Simulation summary

[r2SCAN] Al2SbBi in I-42d, (110) surface, 8.8 Å film: EA = 3.93 eV
[EV93] Sn2Ge3Te5 in Cm, neutral Cu_i, 40-atom simulation cell: calculated largest energy gap near the Fermi level = 0.408 eV, calculated HOMO-LUMO gap = 0.000 eV
[rev-vdW-DF2] Li2Nb2Se3S in P3m1, Ti_Nb (next to 3 S and 3 Se), substituted fraction x = 1/8 (remark: doubtful: it includes the strain energy of another functional's geometry): substitutional energy = -0.43 eV
[PBEsol+D3(BJ)] Ba3AsPS8 in P3m1: calculated band-gap energy = 0.65 eV
[r2SCAN] ScGe2TaO8 in I-4, W substituting for Ta, 1 in 4: total magnetic moment per cell = 1 μ_B, largest local magnetic moment (spin contribution) = 0.596 μ_B
[PBEsol] V7Pt in I4/mmm (remark: without LO-TO splitting): top zone-centre optical mode = 320 cm⁻¹
[HSE06] YRhZn2Cd2 in Imm2 (remark: doubtful: it includes the strain energy of another functional's geometry): ΔH_mix relative to YRhZn4 (F-43m) and YRhCd4 (F-43m) = 33.66 meV/atom
[r2SCAN] IrB in Cmcm: ΔHf = -0.26 eV per atom
[SevenNet-0 (machine-learned potential)] K2MnH6 in Fm-3m: polycrystalline longitudinal sound velocity = 3.798 km s⁻¹, vt (polycrystal) = 1.830 km s⁻¹, θD from elastic constants = 253.6 K
[HSE06] Ti3CuGa3 in C2/m, neutral Ti_Ga (next to 1 Cu, 3 Ga and 7 Ti), 42 atoms per supercell, pure elements as reference (remark: doubtful: it includes the strain energy of another functional's geometry): energy of formation = 1.60 eV
[LDA] Co2BiO6 in P-31m, (11-20) facet, slab thickness = 4.9 Å: N(E) within ~0.2 eV of EF = 0.713 states/eV per atom, spin polarization around the Fermi energy = -60.77 %, largest local magnetic moment (spin contribution) = 0.918 μ_B
[BEEF-vdW] MnGa2O4 in C2/m (remark: not the ground state; doubtful): harmonic average of the effective mass of holes over crystal directions = 1.554 m_e